compound  symmetry  case  functional  remark  electron affinity [eV]
wurtzite MgS(10-10)  P6_3mc  7.0 Å thick  PBEsol  -  3.2
TaIrTe4  -  Nb substituting for Ta in a sheet, 16.7% Nb  PBEsol  doubtful: the k-points may have missed a band edge, or a crossing of bands  4.3